First-principles data

Compound; Symmetry; Case; Method; Remark; Formation enthalpy [eV]
Fe; Fm-3m; neutral hydrogen interstitial, 27 atoms per supercell, pure elements as reference; PBEsol; doubtful: the cells may be in different spin or electronic states, so their differences needn't come from the stated change; -0.20
MoAlB MAB phase; Cmcm; neutral vacancy on the aluminum sublattice, 30 atoms per supercell, pure elements as reference; PBEsol; -; 1.42
LiCH₃S₃; Pna2₁; neutral vacancy on the carbon sublattice, 64 atoms per supercell, pure elements as reference; PET-OMat-S+D3(BJ) (machine-learned potential); -; -0.39
ordered W₀.₇₅Mo₀.₂₅STe; Pm; neutral vacancy on the sulfur sublattice (site 4 of 4), 24 atoms per supercell, pure elements as reference; LDA; doubtful: it includes the strain energy of another functional's geometry; 2.68